Simulation summary

## YRu2 (Fd-3m), (111) surface
RPBE results
remark: on (111), nearest to Ru
dissociative adsorption barrier of gas-phase N2 (RPBE): 0.12 eV
RPBE activation energy for N2* dissociation: 1.07 eV
transition-state energy ETS for dissociative adsorption of N2 with the RPBE functional: 0.12 eV
DFT-RPBE energy of side-by-side N2 dissociation products: -0.61 eV

## ScCoSn (Pnma), (101) surface
RPBE results
remark: on (101), nearest to Co
dissociative adsorption barrier of gas-phase N2 (RPBE): 0.62 eV
RPBE activation energy for N2* dissociation: 1.47 eV
transition-state energy ETS for dissociative adsorption of N2 with the RPBE functional: 0.62 eV
DFT-RPBE energy of side-by-side N2 dissociation products: -0.48 eV

## Y2Ru5B4 (Fmmm), (010) face
RPBE results
dissociative adsorption barrier of gas-phase N2 (RPBE): 0.00 eV
RPBE activation energy for N2* dissociation: 1.08 eV
transition-state energy ETS for dissociative adsorption of N2 with the RPBE functional: -0.13 eV
RPBE molecular adsorption energy of N2: -1.21 eV
DFT-RPBE energy of side-by-side N2 dissociation products: -1.66 eV

## CaThZr2Sb2 (Pmma), (001) face
RPBE results
remark: on (001), next to Ca, Sb and Th
dissociative adsorption barrier of gas-phase N2 (RPBE): 1.40 eV
RPBE activation energy for N2* dissociation: 1.87 eV
transition-state energy ETS for dissociative adsorption of N2 with the RPBE functional: 1.40 eV

## NdCuSi (I41md), (112) face
RPBE results
remark: on the Si side of (112), nearest to Si
dissociative adsorption barrier of gas-phase N2 (RPBE): 1.27 eV
DFT-RPBE energy of side-by-side N2 dissociation products: -0.68 eV

## ThIrSn (P-62m), (11-21) face
RPBE results
dissociative adsorption barrier of gas-phase N2 (RPBE): 1.16 eV
transition-state energy ETS for dissociative adsorption of N2 with the RPBE functional: 1.16 eV

## La2Pd2In (P4/mbm), (201) face
RPBE results
dissociative adsorption barrier of gas-phase N2 (RPBE): 0.94 eV
DFT-RPBE energy of side-by-side N2 dissociation products: -0.59 eV
transition-state energy ETS for dissociative adsorption of N2 with the RPBE functional: 0.94 eV

## Ca2SmIr2 (C2/m), (001) face
RPBE results
remark: on (001), nearest to Ir
dissociative adsorption barrier of gas-phase N2 (RPBE): 0.52 eV
RPBE activation energy for N2* dissociation: 1.36 eV
transition-state energy ETS for dissociative adsorption of N2 with the RPBE functional: 0.52 eV
DFT-RPBE energy of side-by-side N2 dissociation products: -0.57 eV

## Np2NiC2 (I4/mmm), (110) face
RPBE results
remark: on (110), nearest to C and Ni
dissociative adsorption barrier of gas-phase N2 (RPBE): 1.21 eV
transition-state energy ETS for dissociative adsorption of N2 with the RPBE functional: 1.21 eV

## La2Ir2Al (Cmce), (010) face
RPBE results
dissociative adsorption barrier of gas-phase N2 (RPBE): 0.52 eV
RPBE activation energy for N2* dissociation: 1.23 eV
transition-state energy ETS for dissociative adsorption of N2 with the RPBE functional: 0.52 eV
RPBE molecular adsorption energy of N2: -0.71 eV
DFT-RPBE energy of side-by-side N2 dissociation products: -1.42 eV

## NdMg2Ni (Cmcm), (010) face
RPBE results
remark: on (010), nearest to Mg and Ni
dissociative adsorption barrier of gas-phase N2 (RPBE): 0.21 eV
RPBE activation energy for N2* dissociation: 0.62 eV
transition-state energy ETS for dissociative adsorption of N2 with the RPBE functional: 0.21 eV
DFT-RPBE energy of side-by-side N2 dissociation products: -1.31 eV

## LuOsSi (Pnma), (101) surface
RPBE results
remark: on (101), nearest to Os and Si
dissociative adsorption barrier of gas-phase N2 (RPBE): 0.47 eV
RPBE activation energy for N2* dissociation: 1.30 eV
transition-state energy ETS for dissociative adsorption of N2 with the RPBE functional: 0.47 eV
DFT-RPBE energy of side-by-side N2 dissociation products: -1.11 eV

## DyCo3B2 (P6/mmm), (10-10) surface
RPBE results
dissociative adsorption barrier of gas-phase N2 (RPBE): 0.13 eV
RPBE activation energy for N2* dissociation: 1.41 eV
transition-state energy ETS for dissociative adsorption of N2 with the RPBE functional: -0.20 eV
RPBE molecular adsorption energy of N2: -1.61 eV
DFT-RPBE energy of side-by-side N2 dissociation products: -0.95 eV

## HfV2Ru5Ge2 (R-3m), (0001) face
RPBE results
remark: on the Hf side of (0001), with the saddle 0.32 eV below the gas
dissociative adsorption barrier of gas-phase N2 (RPBE): 0.00 eV

## YNiSn (Pnma), (101) face
RPBE results
remark: on (101), nearest to Ni
dissociative adsorption barrier of gas-phase N2 (RPBE): 0.99 eV
RPBE activation energy for N2* dissociation: 1.65 eV
transition-state energy ETS for dissociative adsorption of N2 with the RPBE functional: 0.99 eV
DFT-RPBE energy of side-by-side N2 dissociation products: 0.23 eV

## TiTcP (P-62m), (11-21) surface
RPBE results
dissociative adsorption barrier of gas-phase N2 (RPBE): 0.68 eV
RPBE activation energy for N2* dissociation: 0.91 eV
transition-state energy ETS for dissociative adsorption of N2 with the RPBE functional: 0.68 eV
RPBE molecular adsorption energy of N2: -0.23 eV